Simulation summary

At the MACE-MPA-0 (machine-learned potential) level, neutral aluminum on the manganese site in Cu2Sb-type manganese aluminum germanide (24-atom supercell, referenced to the pure elements) shows a defect formation energy of 0.76 eV.